Calculated properties

Crystal, Symmetry, Functional, Remark, Result
AuGaSi, C2/m, r²SCAN, -, D(EF) 0.29 per eV per atom
AcCmN2, R-3m, r²SCAN, -, mean Bader charge on actinium atoms 1.89 e; mean net Bader charge per curium atom 1.80 e; mean Bader charge on nitrogen atoms -1.84 e
La4CO3, "P2/c, No. 13", r²SCAN, -, spectral position of the reflectivity minimum 420 nm; minimum reflectance of the dip 11 %
MnZr2S4, C2/m, HSE06, -, calculated VBM–CBM gap 0.00 eV
C17H15BrO3S, P-1, r2SCAN+rVV10, -, EFG tensor eigenvalue Vzz for S 1.57 ×10²¹ V/m²; EFG asymmetry parameter η at the S site 0.37; S quadrupolar coupling constant CQ (absolute value) 2.64 MHz; highest zero-field quadrupole resonance frequency of the S nuclei 1.35 MHz; EFG tensor eigenvalue Vzz for Br 72.7 ×10²¹ V/m²; EFG asymmetry parameter η at the Br site 0.06
ScNbSi2, "P2/c, No. 13", r²SCAN, -, real part of the dielectric function at 633 nm 3.8; imaginary dielectric function ε2(633 nm) 19
SrLa5In6, "Immm, No. 71", r²SCAN, -, unscreened free-electron (Drude) plasma energy 3.09 eV; lowest plasmon frequency 11.54 eV; −Re(ε)/Im(ε) at a wavelength of 633 nm 0.19; solar absorptance of an opaque sample 40 %; T_lum (film thickness 10 nm) 22 %; width of the photon-energy range with hyperbolic dispersion 0.00 eV
PbGaNbO5, C2/c, r²SCAN, -, mean Bader charge on lead atoms 1.49 e; mean Bader charge on gallium atoms 1.95 e; mean Bader charge on niobium atoms 2.91 e; mean Bader charge on oxygen atoms -1.27 e
Mg4Ni3Rh, "R-3m, No. 166", r²SCAN, -, mean Mg Bader volume 5.3 Å3; mean Ni Bader volume 21.2 Å3; mean Rh Bader volume 26.5 Å3
CaPt2Zn9, "I41/amd, No. 141", r²SCAN, -, calculated VBM–CBM gap 0.00 eV
C28H28Cl2Sn2, "P-1, No. 2", r2SCAN+rVV10, -, stiffness coefficient c11 9.8 GPa; stiffness coefficient c12 11.7 GPa; stiffness coefficient c13 6.8 GPa; stiffness coefficient c22 20.5 GPa; stiffness coefficient c23 6.9 GPa; stiffness coefficient c33 16.2 GPa
CaTiRh, P4/nmm, r²SCAN, -, real part of the dielectric function at 633 nm -1.0; imaginary dielectric function ε2(633 nm) 11
VP2H8Br6, "I4/m, No. 87", r2SCAN+rVV10, -, formation energy -0.46 eV/atom
MnNiPtAl, F-43m, r²SCAN, elastically unstable, stiffness coefficient c11 115 GPa; stiffness coefficient c12 209 GPa; stiffness coefficient c44 106 GPa
ordered Hf0.5Ti0.5S2, "C2/m, No. 12", r2SCAN + SOC, -, valence-band spin splitting Δv 0.00 meV; linear-in-k valence-band spin-splitting parameter 0.00 eV Å; conduction-band spin splitting 0.00 meV; conduction-band spin-splitting coefficient α 0.00 eV Å
RbTiNbO5, "Pnma, No. 62", r²SCAN, -, energy above the convex hull 0.0 meV per atom; cohesive energy per atom 6.24 eV/atom; mass density 4.35 g cm⁻³
Y2Ru2Si, C2/c, r²SCAN, -, "mean ε2 over 800–2500 nm (interband only, no Drude term) 37"
FePd3Au2, "Cmmm, No. 65", r²SCAN, -, EFG tensor eigenvalue Vzz for Fe -0.50 ×10²¹ V/m²; EFG asymmetry parameter η at the Fe site 0.66
CsAgPS3, "C2/m, No. 12", r2SCAN+rVV10, -, n-type DOS effective mass 0.97 m_0; effective density of states in the conduction band at 300 K 2.4e+19 cm⁻³; gap to the next-higher conduction band 0.69 eV; mh 1.7 m_0; density-of-states mass md* for holes 2.3 m_0; effective density of states at the valence band edge at 300 K 8.7e+19 cm⁻³
C14H9LaN2O10, "P-1, No. 2", r2SCAN+rVV10, -, effective mass of holes in a direction inclined at 18° to [101] 5.5 m_0; effective mass of holes in a direction inclined at 7° to [10−1] 7.2 m_0
Ca2Co2Ga3, "C2/m, No. 12", r²SCAN, -, plasma energy 2.69 eV; rms band velocity at the Fermi level 3.33 ×10⁵ m/s; figure of merit ρ0λ 24.6 ×10⁻¹⁶ Ω m²; smallest intraband plasma frequency 1.87 eV; maximum Drude plasma frequency 3.59 eV; resistivity scaling figure of merit ρλ for the best axis 14.6 ×10⁻¹⁶ Ω m²
Nb6Mo5Mn, "Immm, No. 71", r²SCAN, -, mean Nb Bader volume 15.3 Å3; mean Mo Bader volume 18.4 Å3; mean Mn Bader volume 15.0 Å3
AgZnF6, P-31c, r²SCAN, -, ∂Eg/∂p -0.1 meV/GPa; calculated ∂Eg/∂(ln V) 0.00 eV; calculated direct-gap volume deformation potential aV 0.03 eV; slope of ln(magnetic moment) vs. ln(volume) -0.22; bulk modulus of elasticity 40.5 GPa
Sr2AgAuAs2, "P-6m2, No. 187", r2SCAN+rVV10, -, real part of the dielectric function at 633 nm 15; imaginary dielectric function ε2(633 nm) 5.1
Pb5Al3F19, "I4cm, No. 108", r²SCAN, -, mean Pb Bader volume 20.8 Å3; mean Al Bader volume 3.0 Å3; mean F Bader volume 13.6 Å3
Ni3Mo2O8(TeO3), "C2/m, No. 12", r2SCAN+U, -, effective mass of holes at 14° to the ab-plane normal 2.6 m_0; hole effective mass along [010] 9.4 m_0
Ti2WPd, "P4/mmm, No. 123", r²SCAN, -, mean Ti Bader volume 10.1 Å3; mean W Bader volume 21.6 Å3; mean Pd Bader volume 21.0 Å3
NiIr2, "P-3m1, No. 164", r²SCAN, -, Ni 3d PDOS at EF (states/eV/Ni atom) 1.24; Ir 5d PDOS at EF (states/eV/Ir atom) 0.88
copper monoxide (CuO), "I4/m, No. 87", r2SCAN+U, -, mean Cu Bader volume 11.1 Å3; mean O Bader volume 11.8 Å3
BaAg2SiTeS3, "Cm, No. 8", r2SCAN+rVV10, -, n(Ag 4d) per atom summed over filled states 9.9; centre of gravity of the occupied Ag 4d states with respect to the top of the valence band -4.03 eV; n(Ba 5p) per atom summed over filled states 6.0; centre of gravity of the occupied Ba 5p states with respect to the top of the valence band -13.52 eV; n(Si 3p) per atom summed over filled states 2.3; n(Te 5s) per atom summed over filled states 1.8
CsHg(NO3)Cl2, "P63/mmc, No. 194", r²SCAN, -, mean Bader charge on cesium atoms 0.90 e; mean Bader charge on mercury atoms 0.95 e; mean Bader charge on nitrogen atoms 0.88 e; mean Bader charge on chlorine atoms -0.50 e; mean Bader charge on oxygen atoms -0.58 e
Rb2In2B2P4O16(OH)2, "P-1, No. 2", r²SCAN, -, n(O 2p) per atom summed over filled states 5.0; centre of gravity of the occupied O 2p states with respect to the top of the valence band -2.74 eV